With N12, we obtain for Ag12Sn3Au in Fmm2 (remark: doubtful: the average over energy may be far from the value at the Fermi level itself, and can even change the other way) a density of states within about 0.4 eV of the Fermi energy of 0.293 states/eV per atom.